* amorphous Ga-Zn oxide (Ga:Zn = 1:2), O atom (bonded to 1 Ga and 3 Zn; 3.15 Å from the defect) at interstitial H (charge +1; as a hydroxyl; nearest metals Zn at 2.3 Å, Zn at 2.4 Å, Ga at 2.5 Å, Zn at 2.8 Å and Zn at 3.0 Å): HSE06 on r2SCAN geometries (remark: such values missed their lab check; a learned potential made the glass) quadrupole coupling C_Q of ¹⁷O 5.49 MHz
* ZrSiO4 [I41/amd], La on Zr's site next to a vacancy of O, charge +2, spin 1/2, about C1 symmetry, nucleus: O with 1 Si at 1.64 Å and 2 Zr at 2.13 to 2.28 Å, 2.7 Å from the atom with the most spin: HSE06 (remark: the defect's images may have set the spin's place) isotropic ¹⁷O hyperfine coupling a -5.22 MHz, axial ¹⁷O hyperfine coupling b (A∥ = a + 2b) -2.37 MHz, quadrupole coupling eQVzz/h of ¹⁷O 3.20 MHz, field-gradient asymmetry η 0.81, net spin on the atom (in its Voronoi cell) 0.012 electrons, net s spin on the atom (in its PAW sphere) 0.001 electrons
* the reaction cyclo[C(CH3)N(CH3)SiH2N(CH3)]* → SiH2N(C(CH3)(NCH3))(CH3)* on Ni/Si-terminated NiSi(010) (axes b < a < c): rev-vdW-DF2 (remark: this method missed its lab check) activation barrier from the adsorbed reactant 0.46 eV
* otherwise clean 2×2-reconstructed GaAs(111)A, reaction AsH2C(CH3)3(g) + CH3* → AsHC(CH3)3* + CH4(g) (exchange with a surface group; the molecule's H atom bonds to the surface group's C atom, and the rest of the molecule stays on the surface) at a surface Ga atom, a neighbouring As bears H, 1.66 nm² cell: RPBE//r2SCAN+rVV10 (remark: not checked against measurements) activation barrier (from the adsorbed state) 1.18 eV, transition-state energy (relative to the separated reactants) 1.17 eV, reverse barrier (from the adsorbed products) 1.70 eV
* Al3Sc [Pm-3m], freestanding 3.07-nm-thick (111)-oriented thin film, 13 atomic layers, with 3.5 O atoms/nm² adsorbed in an ordered layer on the top face, 300 K, current along [10-1]: r2SCAN (remark: not checked against measurements) ballistic conductance per width (Fermi level shifted by -0.2 eV) 15.3 G₀/nm, ballistic conductance per width (Fermi level shifted by -0.1 eV) 14.7 G₀/nm, ballistic conductance per width (Fermi level shifted by +0.1 eV) 13.8 G₀/nm, ballistic conductance per width (Fermi level shifted by +0.2 eV) 14.0 G₀/nm
* reaction Co(acac)3(g) + 2 SiH3CH3(g) → CoSi2(s) + 11/5 CH2CCCCH2(g) + 6 CO(g) + 121/10 H2(g), acac: acetylacetonate: r2SCAN+rVV10//rev-vdW-DF2 (remark: this method missed its lab check, putting depositions too far uphill) electronic reaction energy 20.89 eV, reaction free energy with each gas at 1 bar (200 °C) 6.67 eV, reaction free energy with each gas at 1 bar (300 °C) 4.26 eV, reaction free energy with each gas at 1 bar (400 °C) 1.83 eV
* hydroxyl-covered monoclinic ZrO2(001) with 7.5 bridged OH groups per nm², band of the antisymmetric C-H stretch of CH3 bonded to Si (6 modes per cell) at the reacting site after the step O-H* + SiMe3(NMe2) → O-SiMe3* + HNMe2, 1.1 nm² cell: rev-vdW-DF2 (remark: the product may have lower forms) mean length of the stretching bonds 1.103 Å
* reaction intermediate along the gas-phase insertion pathway from MoBr4 and SiF2 to Mo(SiBrF2)Br3, triplet, with both the old and the new bonds: r2SCAN-D4//ωB97X-D3(BJ) (remark: not checked against measurements) enthalpy at 298 K relative to the separated reactants -78.3 kJ/mol
* clean Rh(111), ordered monolayer of the alcohol C8H18O (R-OH → RO* + ½ H2, R = octyl), 4.02 molecules per nm², 1 per cell: BEEF-vdW on rev-vdW-DF2 geometries (remark: not checked against measurements) reaction energy per molecule (from the uncoated surface and the gas, negative if favourable) -0.56 eV, work function of the uncoated surface 5.35 eV
* PbZrO3 [Pbam], interstitial Pt: G0W0 from r2SCAN + r2SCAN relaxation energies (remark: a lower state may be missing; spin-orbit coupling matters here, and is left out; less sure for a partly filled d or f shell; a charge may not be stable; the host's gap is unsure; not converged with the cell's size; not checked against measurements) transition level above valence band (+4/+3) 0.95 eV, transition level above valence band (+3/+2) 1.05 eV
* α-quartz GeO2 [P3121], F on O's site next to Si on Ge's site, charge 0, spin 1/2, about C1 symmetry, nucleus: Ge with 3 O at 1.77 to 1.78 Å, with the most spin: r2SCAN on HSE06 geometries (remark: this charge is never the stable one) quadrupole coupling eQVzz/h of ⁷³Ge -9.40 MHz, net spin on the atom (in its Voronoi cell) 0.485 electrons
* InGaZnO4 (amorphous), In atom (bonded to 6 O; 3.74 Å from the defect) at an O vacancy holding one H (charge -1; as H on metal; the missing O was bonded to 3 In and 1 Zn; nearest metals In at 2.1 Å, In at 2.1 Å, In at 2.4 Å, Zn at 2.4 Å and Zn at 3.0 Å): r2SCAN (remark: such values missed their lab check, which had only other elements; a learned potential made the glass; it may ionize in a larger cell; metals trap two of the electrons, and in HSE06 such forms are almost never as stable as charge +1) quadrupole coupling C_Q of ¹¹⁵In -196 MHz, field-gradient asymmetry η 0.89
* Zr4Al3 [P6/mmm], anti-site disordering, long-range order parameter 0.01, where 1 is ordered and 0 random: PBEsol (remark: the lattice partly rebuilt itself on relaxing; a cell changed shape, which a film might not allow) root-mean-square displacement of the atoms from their lattice sites 1.03 Å, largest principal strain against the perfect crystal at equal volume (in any cell, uncertain by up to 2 points) 6.9 %
* NiSi2 [Fm-3m], fluorite-type structure, in tension along [100], other stresses relaxed: r2SCAN transverse strain (perpendicular to the load and to [010], at 30% tensile strain) -7.8 %, transverse strain (perpendicular to the load and to [010], at 32.5% tensile strain) -8.3 %, transverse strain (perpendicular to the load and to [010], at 35% tensile strain) -8.7 %, transverse strain (perpendicular to the load and to [010], at 37.5% tensile strain) -9.0 %
* amorphous 4:1:1 indium-gallium-zinc oxide, O atom (bonded to 4 In; 3.80 Å from the defect) at an O vacancy holding one H (charge -1; as H on metal; the missing O was bonded to 4 In; nearest metals In at 1.9 Å, In at 1.9 Å, In at 2.2 Å, In at 2.7 Å and In at 3.9 Å): r2SCAN (remark: such values missed their lab check; a learned potential made the glass; it may ionize in a larger cell; metals trap two of the electrons, and in HSE06 such forms are almost never as stable as charge +1) quadrupole coupling C_Q of ¹⁷O 1.84 MHz, field-gradient asymmetry η 0.68
* ring-closed CCHCHCHCHCH adsorbed on the silicon-terminated (110) face of Mo5Si3: optB88-vdW//rev-vdW-DF2 (remark: the same calculation in rev-vdW-DF2 missed its lab check) formation energy (against CH4(g) and H2(g)) 5.94 eV
* surface reaction (CH3)3CNH2_ads → CH3C(CH2)(CH3)NH2_ads + H_ads on Ru(0001) with 5.9 × 10¹⁴ cm⁻² of preadsorbed Cl, 1.02 nm² cell: r2SCAN+rVV10//rev-vdW-DF2 (remark: the same calculation in rev-vdW-DF2 missed its lab check on clean surfaces' barriers; any barrier to entering the layer is left out) energy of the transition state relative to the gas-phase reactant -0.57 eV
* In2O3 (amorphous), O atom (bonded to 4 In; 3.32 Å from the defect) at an O vacancy (charge 0; the missing O was bonded to 4 In; nearest metals In at 1.9 Å, In at 2.0 Å, In at 2.4 Å, In at 2.5 Å and In at 3.6 Å): LAK on r2SCAN geometries (remark: such values missed their lab check; a learned potential made the glass; it may ionize in a larger cell) quadrupole coupling C_Q of ¹⁷O 1.27 MHz
* V_O+H complex in a-InSbO with In:Sb = 5:1: HSE06 (relaxed in HSE06) (remark: a learned potential made the glass; not checked against measurements; the RPA puts such levels lower in energy; some of its traps are shallow in r2SCAN, and may ionise in a larger cell) standard deviation over sites of the transition level (+1/-1) 0.11 eV, standard deviation over sites of the transition level (+1/-1, after any downhill hop at each charge) 0.17 eV
* α-cristobalite SiO2(101) with 4.9 single silanols per nm², band of the C-C stretch of CH bonded to two C and Hf (mixed with the bend of CH bonded to two C and Hf; the higher in wavenumber of 2 such; 4 modes per cell) at the reacting site after the step O-Hf(C5H5)2Cl* + H2O → O-Hf(C5H5)2(OH)* + HCl (earlier: HfCp2Cl2 binds at O-H and loses Cl as HCl), 1.6 nm² cell: PBEsol (remark: such values missed their lab check in r2SCAN+rVV10; another conformer than in r2SCAN+rVV10; the product may have lower forms) harmonic wavenumber (intensity-weighted mean) 1378 cm-1
* H interstitial near the HfO2/GaN(0001) interface, 0.1 Å into the GaN from interface 2, the N face, (000-1), of GaN against HfO2, bonded to 1 N at charge +1, bonded to 3 Hf at charge -1: r2SCAN (remark: one site in one model; includes a wider rearrangement of the stack; not converged with the cell's size; the same calculation in HSE06 missed its lab check) transition level above valence band of GaN (+1/-1) 1.89 eV
* ReCoB [Pnma]: r2SCAN + spin-orbit coupling (remark: not checked against measurements; the lattice has imaginary phonons at 295 K in one or more functionals) product ρλ of resistivity and mean free path (constant mean free path, along a) 28.5 ×10⁻¹⁶ Ω m², product ρλ of resistivity and mean free path (constant mean free path, along b) 9.52 ×10⁻¹⁶ Ω m², product ρλ of resistivity and mean free path (constant mean free path, along c) 20.2 ×10⁻¹⁶ Ω m², product ρλ of resistivity and mean free path (constant mean free path, averaged over directions) 15.8 ×10⁻¹⁶ Ω m²
* HfZrO4 [Pc], oxygen divacancy (Vac_O–Vac_O), on the O site with 2 Hf + 2 Zr neighbours at a mean 2.19 Å and the O site with 2 Hf + 2 Zr neighbours at a mean 2.19 Å, net spin 1 μB at charge +1 and 0 μB at charge 0, in a metastable form at charge +1: HISS (remark: such values missed their lab check) vertical emission energy if radiative (electron capture at charge +1) 1.09 eV, vertical photoionization energy (electron release from charge 0) 2.75 eV
* hydroxylated bixbyite Y2O3(111), with 3.1 bridging OH per nm², C atom (in C2H6Al; bonded to 3 H and Al; C-Al 1.97 Å) of the adsorbed product of the step O-H* + AlMe3 → O-AlMe2* + CH4, coverage 0.52 per nm²: r2SCAN ΔSCF on r2SCAN+rVV10 geometries (remark: its lab check passed, but had no case like this; the product may have lower forms) core-level C 1s binding energy (from the vacuum level of the adsorbate-free surface, calibrated to one measured line) 286.97 eV